{"formula": "triclinic Ag8InGa7Se8S8(-111)", "sg": "P1", "xc": "r²SCAN", "surface formation energy [J/m^2]": 0.39}
{"formula": "rhombohedral Hf2V3Co(10-14)", "sg": "R-3m", "case": "no spin", "xc": "r²SCAN", "surface formation energy [J/m^2]": 2.80}
{"formula": "chalcopyrite silver gallium selenide(110)", "xc": "r²SCAN+rVV10", "surface formation energy [J/m^2]": 0.47}
{"formula": "NdAsTe", "sg": "Pnma", "case": "(102) surface", "xc": "r²SCAN", "remark": "may be polar", "surface formation energy [J/m^2]": 0.71}
{"formula": "trigonal Zr2O(11-23)", "sg": "P312", "xc": "r²SCAN", "surface formation energy [J/m^2]": 1.82}
{"formula": "monoclinic Ca2Rh3Si5(001)", "sg": "C2/c", "xc": "r²SCAN", "surface formation energy [J/m^2]": 1.23}
{"formula": "cubic ordered Cd0.25Zn0.75Se(210)", "sg": "P-43m", "xc": "r²SCAN+rVV10", "surface formation energy [J/m^2]": 0.64}
{"formula": "monoclinic Li4Fe3Cr3Nb2O16(110)", "sg": "Cm", "xc": "r²SCAN+U", "surface formation energy [J/m^2]": 0.89}
{"formula": "hexagonal LaPt2B(11-21)", "sg": "P6_222", "xc": "r²SCAN", "surface formation energy [J/m^2]": 1.33}
{"formula": "rhombohedral La2OSeF2(10-14)", "sg": "R-3m", "xc": "r²SCAN", "surface formation energy [J/m^2]": 0.57}
{"formula": "tetragonal ordered Hf0.5Zr0.5C(001)", "sg": "P4/mmm", "xc": "r²SCAN+rVV10", "surface formation energy [J/m^2]": 2.07}
{"formula": "hexagonal SrP(10-10)", "sg": "P-62m", "xc": "r²SCAN", "surface formation energy [J/m^2]": 0.97}
{"formula": "Zn16Ti7GeO32", "sg": "C2/m", "case": "(22-1) surface", "xc": "r²SCAN", "surface formation energy [J/m^2]": 1.02}
{"formula": "orthorhombic strontium zirconium selenide (SrZrSe3)", "sg": "Pnma", "case": "(001)-oriented surface", "xc": "r²SCAN", "surface formation energy [J/m^2]": 0.43}
{"formula": "cubic W24Mo7Sb(331)", "sg": "Fm-3m", "xc": "r²SCAN", "surface formation energy [J/m^2]": 3.34}
{"formula": "cubic Y4IrCu3(110)", "sg": "Im-3m", "xc": "r²SCAN", "surface formation energy [J/m^2]": 1.18}
{"formula": "orthorhombic Bi3PtO7(112)", "sg": "C222_1", "xc": "r²SCAN+rVV10", "surface formation energy [J/m^2]": 0.85}
{"formula": "rhombohedral Sb8Te9(10-11)", "sg": "R-3m", "xc": "r²SCAN", "remark": "perhaps lowered by a distortion", "surface formation energy [J/m^2]": 0.27}
{"formula": "cubic copper(I) tetracyanoborate (CuBC4N4)", "sg": "P-43m", "case": "(211)-oriented surface", "xc": "r²SCAN+rVV10", "surface formation energy [J/m^2]": 0.47}
{"formula": "Ti3ON3", "sg": "I-43m", "case": "(310) surface", "xc": "r²SCAN", "surface formation energy [J/m^2]": 1.39}
{"formula": "rhombohedral ZnHfO3(11-26)", "sg": "R-3c", "xc": "r²SCAN", "surface formation energy [J/m^2]": 1.38}
{"formula": "hexagonal LiAl5(11-20)", "sg": "P6/mmm", "xc": "r²SCAN+rVV10", "remark": "perhaps lowered by a distortion", "surface formation energy [J/m^2]": 0.79}
{"formula": "hexagonal ZrFe3Ge2(10-13)", "sg": "P6_3/mmc", "xc": "r²SCAN", "surface formation energy [J/m^2]": 1.74}
{"formula": "cesium silver bismuth chloride double perovskite(331)", "xc": "r²SCAN+rVV10", "remark": "perhaps lowered by a distortion", "surface formation energy [J/m^2]": 0.31}
{"formula": "monoclinic Zr2PdGa3(31-2)", "sg": "Cm", "xc": "r²SCAN", "surface formation energy [J/m^2]": 1.57}
{"formula": "orthorhombic Cu4Au3Al(114)", "sg": "Immm", "xc": "r²SCAN", "surface formation energy [J/m^2]": 1.16}
{"formula": "hexagonal La5Pb3(10-12)", "sg": "P6_3/mcm", "xc": "r²SCAN", "surface formation energy [J/m^2]": 0.77}
{"formula": "tetragonal Ca2Pt7HgP3(001)", "sg": "I-4m2", "xc": "r²SCAN", "surface formation energy [J/m^2]": 1.08}
{"formula": "tetragonal SrPd2Ga2(101)", "sg": "P4/nmm", "xc": "r²SCAN", "surface formation energy [J/m^2]": 1.05}
{"formula": "monoclinic Zr5Co4Ni(100)", "sg": "C2/m", "xc": "r²SCAN", "surface formation energy [J/m^2]": 1.60}
{"formula": "Sr2Si5N8", "sg": "Pmn21", "case": "(112) surface", "xc": "r²SCAN", "remark": "may be polar", "surface formation energy [J/m^2]": 2.07}
{"formula": "NaCl-type yttrium antimonide(001)", "xc": "r²SCAN", "surface formation energy [J/m^2]": 0.60}